Within DFT (r2SCAN), Ba4RhAsCl2 [P2/m] is found to have a calculated Eg of 1.11 eV.
GaAlN2 [P3m1, #156] was studied in DFT-PBEsol, where its lowest Γ-point phonon frequency excluding acoustic modes (imaginary reported as negative) equals 181.2 cm-1 and its basal-plane (⊥ c) lattice thermal conductivity at T = 300 K equals 198.6 W/(m K).
Within hybrid DFT (HSE06), Au2MnGeS4 [I-4, #82] (cell parameters taken from Ag2MnGeS4) is found to have a net spin moment of 0.00 μB per atom.
InGa3Te3Se [P3m1, #156] (ε_biax = +0.75% in the (0001) plane) was studied in rVV10, where its strain energy per atom equals 0.692 meV per atom and its average in-plane stress (tensile positive) equals 0.482 GPa.
Within hybrid DFT (HSE06), Ge9Si [R3m, #160] (remark: doubtful) is found to have an effective mass of electrons of 0.07 m₀.
Within DFT (LDA), GaAl3As2Sb2 [Cm] is found to have a V/N of 25.2 A^3/atom.
V2IrC [R3m, #160] was studied in DFT-PBEsol, where its lowest Γ-point phonon frequency excluding acoustic modes (imaginary reported as negative) equals 117.4 cm-1.
FrCsAgScCl6 [F-43m, #216] was studied in N12-SX, where its calculated minimum direct band gap equals 4.765 eV.
Y2O2BrI [P4mm] (+2.25% shear strain between [110] and [001]) was studied in r2SCAN+D3(BJ), where its calculated Eg equals 3.99 eV.
Nb2Pt3 [I4/mmm, #139] was studied in DFT (r2SCAN), where its enthalpy of formation equals -0.67 eV per atom.
Sn3Ge2 [R3m] was studied in PET-OMAD-S (machine-learned potential), where its elastic stiffness c44 equals 18.43 GPa, its ν (Hill average) equals 0.297, its calculated Vickers hardness (empirical relation) equals 3.243 GPa, its longitudinal sound velocity vl (polycrystalline) equals 3.649 km/s, its polycrystalline transverse sound velocity equals 1.959 km/s and its θD^el equals 210.2 K.
GaBF4 [I-42m, #121] was studied in DFT (r2SCAN), where its enthalpy of formation equals -2.61 eV per atom.
K2Pd3Se4 [Fmmm, #69] was studied in r2SCAN+D3(BJ), where its mh* (harmonic average over directions) equals 0.678 m₀.
Within DFT-PBEsol, AgCu2PS4 [Pmn21, #31] (uniaxial strain ∥ [010]: +1.6%) is found to have a strain energy per atom of 1.116 meV per atom and a uniaxial tensile stress (negative in compression) of 1.257 GPa.
Within hybrid DFT (HSE06), CoIrGe2 [Pmn21, #31] (remark: doubtful: it relaxed to a cell whose proportions differ from the given one's by over 8%) is found to have a V/N of 14.0 A^3/atom.
Within HSEsol, zinc orthosilicate [I-42m, #121] (under 12 GPa pressure) is found to have a calculated minimum direct band gap of 5.406 eV. Measurements on Zn2SiO4 (willemite, R-3) at ambient pressure find a band gap of 5.4 eV.